Q: What does r²SCAN give for the (0001) facet of eta-TiNi3 (No. 194) (18.5 Å thick)?
A: The E_surf is 2.34 J/m^2.

Task: estimate the r²SCAN result for a neutral Rh-on-Te antisite (site 1 of 2) in La4RhPtTe2 (P2/m) (32-atom cell, from the pure elements).
Answer: defect formation energy 3.23 eV

Task: estimate the PBEsol result for a substitutional antimony impurity at the tellurium site (Sb_Te) (site 2 of 2) in ordered HgS0.25Te0.75 (No. 115) (doped with 8.33% antimony) (remark: doubtful).
Answer: total spin moment per cell 0.233 Bohr magnetons and maximum site-projected spin moment 0.034 Bohr magnetons

Q: What does PBEsol give for Heusler TiFe2Sn (No. 225)?
A: The computed band-gap energy is 0.00 eV.

Task: estimate the mBEEF result for a substitutional phosphorus impurity at the selenium site (P_Se) (site 4 of 4) in a sheet of Zr3TaSe8 (doped with 12.5% phosphorus).
Answer: electronic DOS in a window of about ±0.4 eV centered on the Fermi energy 0.158 states/eV per atom

Task: estimate the EAM (force field) result for AuAg4 (No. 139).
Answer: elastic constant C44 47.12 GPa, Poisson's ratio from the Hill-averaged bulk and shear moduli 0.368, isotropic aggregate VP 3.514 km s⁻¹, polycrystalline transverse sound velocity 1.608 km s⁻¹ and elastic Debye temperature θD 210.0 K

Task: estimate the r2SCAN+SOC result for Sr3SeTeS (C2/m) (remark: doubtful: it includes the strain energy of another functional's geometry).
Answer: formation energy -2.25 eV/atom

Task: estimate the HISS result for a sheet of NpSeO5 (P21/m) (2 layers) (remark: doubtful: the result may owe much to the strain of another method's geometry).
Answer: ionization energy 8.54 eV

Task: estimate the PBEsol+DMFT result for Ta2VFe3 (No. 166).
Answer: largest persistent d-electron local moment in the paramagnet 0.640 Bohr magnetons and maximum short-time (τ = 0) d-shell moment 1.907 Bohr magnetons

Task: estimate the PET-OMat-S (machine-learned potential) result for FeNi2 (P-62m).
Answer: G_Hill 71.76 GPa, VRH-averaged elastic modulus E 191.2 GPa, elastic constant C11 332.7 GPa, elastic constant C12 149.6 GPa, elastic constant C13 98.81 GPa and elastic constant C33 347.1 GPa

Task: estimate the SevenNet-l3i5 (machine-learned potential) result for La4PSe2S (No. 139).
Answer: B0 71 GPa

Q: What does HSE06 give for the (110) facet of Ba4SbBr5 (No. 12) (19.0 Å thick)?
A: The computed lowest direct band-gap energy E_dir is 2.185 eV.

Task: estimate the HISS result for the (11-20) facet of Au2SnBi (No. 187) (6.7 Å thick) (remark: doubtful: it includes the strain energy of another functional's geometry).
Answer: E_surf 0.60 J/m^2

Q: What does r²SCAN give for Fe16CoPt11Ni4 (No. 8)?
A: The electronic DOS in a window of about ±0.4 eV centered on the Fermi energy is 0.636 states/eV per atom, the spin polarisation in the vicinity of the Fermi level is -57.36 % and the maximum site-projected spin moment is 3.270 Bohr magnetons.

Q: What does HSE06 give for a neutral nickel vacancy defect (Vac_Ni) (site 1 of 3) in Ni7Sn (No. 187) (24-atom supercell)?
A: The electronic DOS in a window of about ±0.4 eV centered on the Fermi energy is 0.299 states/eV per atom, the spin polarisation in the vicinity of the Fermi level is -14.20 %, the total spin moment per cell is 14.53 Bohr magnetons and the maximum site-projected spin moment is 0.889 Bohr magnetons.

Task: estimate the PBEsol result for a substitutional nitrogen impurity at the oxygen site (N_O) (site 1 of 3) in B-V2O5 (doped with 5% nitrogen).
Answer: total spin moment per cell 1 Bohr magnetons and maximum site-projected spin moment 0.540 Bohr magnetons

Q: What does r2SCAN+rVV10 give for the (100) facet of FeIr2 (No. 12) (9.3 Å thick) (remark: not the ground state)?
A: The WF is 5.11 eV.

Task: estimate the PBEsol result for the (110) facet of Ru2Ni2Cu (No. 139) (7.4 Å thick).
Answer: electronic DOS in a window of about ±0.2 eV centered on the Fermi energy 1.181 states/eV per atom

Task: estimate the PBEsol result for a substitutional chlorine impurity at the phosphorus site (Cl_P) (8-fold site) in monoclinic WP2 (doped with 4.17% chlorine).
Answer: electronic DOS in a window of about ±0.4 eV centered on the Fermi energy 0.308 states/eV per atom

Task: estimate the HSE06 result for a substitutional lead impurity at the bismuth site (Pb_Bi) in Ti6NbBi (No. 38) (substitution level 1/4).
Answer: electronic DOS in a window of about ±0.4 eV centered on the Fermi energy 0.746 states/eV per atom

Q: What does r²SCAN give for the (10-11) surface of Ru2Co5 (R-3m) (11.0 Å film)?
A: The WF is 4.63 eV.

Q: What does PBEsol give for the (101) surface of BaMn2Ge2 (I4/mmm) (11.5 Å film)?
A: The electronic DOS in a window of about ±0.2 eV centered on the Fermi energy is 0.659 states/eV per atom, the spin polarisation in the vicinity of the Fermi level is -13.37 % and the maximum site-projected spin moment is 2.983 Bohr magnetons.

Q: What does r2SCAN-L give for Se substituting for P in Zr5P2S4 (R-3m) (1 in 6)?
A: The electronic DOS in a window of about ±0.4 eV centered on the Fermi energy is 0.377 states/eV per atom.

Task: estimate the HSE06 result for ZnHfO3 (No. 161).
Answer: hole effective mass (harmonic mean over directions) 2.526 m_0